Calculated properties

crystal, symmetry, case, method, result
AgTi3, P4/nmm, -, HSE06, density of states within about 0.2 eV of the Fermi level 0.761 states/eV per atom
BaLa3, R-3m, -, MS-B86bl, density of states within about 0.2 eV of the Fermi level 1.633 states/eV per atom; mean Fermi velocity 2.556 10⁵ m/s
Mo2V9, C2/m, "(110) slab, 11.9 Å film", r²SCAN, density of states within about 0.2 eV of the Fermi level 1.281 states/eV per atom
ScPdIn2, C2/m, -, AM05, density of states within about 0.2 eV of the Fermi level 0.618 states/eV per atom